PBEsol run on CsZnP in P-6m2, -2.4% uniaxial strain along [1-100], other dimensions held finished: calculated E_gap = 0.6 eV
r2SCAN run on ordered GeTe0.5S1.5 in C2 finished: calculated E_gap = 1.9 eV